| formula | space group | case | experimental value | method | remark | result |
|---|---|---|---|---|---|---|
| GeSi4C | P3m1, trigonal | - | - | PET-OMat-S (machine-learned potential) | - | volume 17.3 Å³ per atom |
| chlorargyrite (silver(I) chloride) | - | (0 0 1) surface, d_slab = 14.0 Å | AgCl (Fm-3m): electron affinity = 3 eV | r2SCAN | - | electron affinity 4.20 eV |
| Mo4FeCoB4 | P4/m | - | - | LAK | doubtful: it includes the strain energy of another functional's geometry | formation energy -0.34 eV per atom |
| ordered Ge0.75Sn0.25 | P3m1, trigonal | - | - | PBEsol | - | density of states within about 0.4 eV of the Fermi level 0.126 states/eV per atom |
| Ga2AlNP2 | Imm2, orthorhombic | - | - | PET-OMat-S (machine-learned potential) | - | formation energy -0.45 eV per atom |
| WMoSe2S2 | P3m1, trigonal | neutral Se vacancy (V_Se) (site 3 of 4), 36 atoms/cell | - | r²SCAN+rVV10 | - | mean outward shift of the defect site's first shell of neighbours -0.036 Å; largest shift of a host atom 0.037 Å |
| Ta2NbC3 | P-3m1, trigonal | neutral C vacancy (V_C) (next to 6 Ta), 24 atoms/cell | - | PBEsol | - | density of states within about 0.4 eV of the Fermi level 0.366 states/eV per atom |
| NbW3Se8 | Pmm2, orthorhombic | - | - | rSCAN | - | calculated band gap 0.00 eV |
| Y2Al4InGaN8 | C2/m | - | - | r2SCAN | - | hole mass (harmonic mean over directions) 0.547 m_e |
| Pt6CoNiSi8 | Cm | - | - | PBEsol | - | mean distance from Ni to its 10 nearest neighbours 2.588 Å; mean distance from Co to its 10 nearest neighbours 2.563 Å |
| WSiC2 | R3m, rhombohedral | - | - | optB88-vdW | - | density of states within about 0.4 eV of the Fermi level 0.405 states/eV per atom |
| Ge2Bi2Te5 | Cm, monoclinic | - | - | PBEsol | doubtful: the gap is so narrow that the bands may be inverted | electron effective mass 0.15 electron masses |
| HgZn2S2Se | Imm2, orthorhombic | - | - | PBEsol | - | lattice constant a 3.926 Å; lattice constant b 11.95 Å; lattice constant c 5.638 Å; density 5.956 g/cm³; mean distance to the nearest neighbour 2.377 Å; shortest distance between two atoms 2.320 Å |
| rutile (titania) | - | (1 0 1) surface, d_slab = 12.5 Å | bulk TiO2 (rutile, P42/mnm): smallest direct gap = 3.2 eV | HSE06 | - | calculated smallest direct gap 3.398 eV |
| Ga3AlIn2N6 | P31m, trigonal | - | - | PBE+D3(BJ) | - | energy of mixing from GaAlN2 and GaInN2 in the P3m1 structure -17.41 meV/atom |
| PtPb4 | Ccce, orthorhombic | - | - | EAM (force field) | doubtful: it relaxed to a cell whose proportions differ from the given one's by over 8%; without LO-TO splitting | highest zone-center phonon 97 cm⁻¹ |
| LaAgAl3 | I4mm, tetragonal | Si substituting for Al (Si_Al) (5-fold site), 1 in every 27 substituted | - | PBE | - | density of states within about 0.4 eV of the Fermi level 0.318 states/eV per atom |
| antimony triselenide | Pnma, orthorhombic | isolated sheet, thickness of 2 layers | bulk Sb2Se3 (orthorhombic, Pnma): smallest direct gap = 1.17 eV (298 K) | PBE0@PBE | - | calculated smallest direct gap 1.950 eV |
| L11 PtCu | R-3m, rhombohedral | neutral Cu vacancy (V_Cu), 32-atom cell, Cu-rich growth conditions | - | PBEsol | - | formation energy 1.32 eV |
| HfSi2GeO8 | P-1, triclinic | - | - | PW91 | doubtful: it includes the strain energy of another functional's geometry | energy of mixing from Hf3GeO8 and Si3GeO8 in the C2/m structure 73.52 meV/atom |
| Hf3O | R-3c, rhombohedral | F substituting for O (F_O), 1 in every 8 substituted | - | SevenNet-0 (machine-learned potential) | - | substitution energy 1.55 eV |
| (0 1 0)-oriented hafnia surface | P2_12_12, orthorhombic | d_slab = 5.1 Å | bulk HfO2 (phase not stated): band gap = 5.9 eV | HSEsol | - | calculated band gap 4.38 eV |
| Cd5HgS6 | P3m1, trigonal | - | - | HSE06 | - | calculated widest gap near the Fermi level 1.698 eV; calculated gap between filled and empty levels 1.698 eV |
| (0 1 0)-oriented Hg2ZnTe3 surface | Imm2, orthorhombic | d_slab = 20.6 Å | - | HSE06 | - | calculated smallest direct gap 1.024 eV |
| BiSbSe2Te | - | isolated sheet | - | RPBE+D3 | - | ionization energy 5.44 eV |
| c-silicon | - | - | band gap = 1.12 eV (diamond structure) | PBE0 | - | calculated band gap 1.90 eV |
| ordered Zr0.5Ti0.5C | P4/mmm, tetragonal | - | - | LDA | doubtful: it includes the strain energy of another functional's geometry | formation energy -0.81 eV per atom |
| lithium peroxide | P-62m, hexagonal | neutral Li vacancy (V_Li) (site 1 of 2), 36-atom cell, Li-rich growth conditions | - | PBEsol | - | formation energy 3.27 eV |
| Al4As3Bi | P3m1 | neutral As vacancy (site 1 of 3), 32-atom cell | - | HSE06 | doubtful: the step to a band edge, which was taken from another method's bands, may not hold here | calculated gap between filled and empty levels 0.000 eV |
| ordered In0.6Al0.4P | R3m, rhombohedral | - | - | PBE | - | formation energy -0.36 eV per atom |
| (0 1 0)-oriented BaGa2As2 surface | P2_1/c, monoclinic | d_slab = 15.2 Å | - | PBE | - | surface energy 0.75 J/m² |
| fcc indium | - | neutral O at an interstitial site (O_i), 27 atoms/cell | - | PBEsol | - | density of states within about 0.4 eV of the Fermi level 0.458 states/eV per atom |